DFT results

| Crystal | Symmetry | Case | measured | Method | Remark | Result |
|---|---|---|---|---|---|---|
| TiO2-II | Pbcn | (010) surface, 11.0 Å film | TiO2 (phase not stated): ionisation energy 7.3 eV | DFT (PBE) | - | ionization energy 7.12 eV |
| Hf3Ni2Si3 | #63 | - | - | r2SCAN+rVV10 | - | computed electronic band gap 0.00 eV |
| fcc aluminum | - | - | - | DFT (PBE) | - | electronic density of states near the Fermi level (within about 0.4 eV) 0.412 states/eV per atom |
| L12 PdAu3 | #221 | - | - | PET-MAD-S 1.6 (machine-learned potential) | - | bulk modulus B_0 119 GPa |
| TiMo3S6Se2 | #8 | free-standing 2D crystal, 2-layer slab | - | PBE+D3(BJ) | - | cleaving energy 0.63 J/m2 |
| TaNb | Pm-3m | - | - | MACE-MPA-0 (machine-learned potential) | - | bulk modulus B_0 174 GPa |
| LaY3Al4O12 | #229 | - | - | MACE-MPA-0+D3(BJ) (machine-learned potential) | - | highest phonon frequency at q = 0 for the cell used in the calculation 791.7 1/cm |
| BaEuO2 | #123 | - | - | MACE-MPA-0 (machine-learned potential) | - | bulk modulus B_0 74 GPa |
| WPt3 | I4/mmm | Re substituting for W, 20% Re | - | DFT (PBE) | - | electronic density of states near the Fermi level (within about 0.4 eV) 0.702 states/eV per atom |
| Pd2Ni3 | #139 | (110) slab, 7.6 Å slab | - | DFT (PBE) | - | computed electronic band gap 0.00 eV |
| ordered TaW0.5Mo0.5P2 | #38 | neutral V(Ta) center (site 2 of 2), 24 atoms per supercell, pure elements as reference | - | r2SCAN+SOC | doubtful: it includes the strain energy of another functional's geometry | ΔE_f 3.44 eV |
| manganese disulfide (MnS2) | #205 | (001) slab, 5.5 Å slab | - | DFT (PBE) | - | computed electronic band gap 0.00 eV |
| Ag3Cd | #194 | (0001) slab, 7.1 Å slab | - | WC | - | electronic density of states near the Fermi level (within about 0.2 eV) 0.317 states/eV per atom |
| NaAg3Li4S4 | P-43m | - | - | DFT (PBE) | - | bulk modulus B_0 47 GPa |
| MnSeO3 | Pnma | (100) surface, 9.0 Å film | - | hybrid DFT (HSE06) | not the ground state | ionization energy 6.95 eV |
| Ru | Fm-3m | Al substituting for Ru, 1 in 27 | - | DFT (PBE) | - | electronic density of states near the Fermi level (within about 0.4 eV) 1.075 states/eV per atom |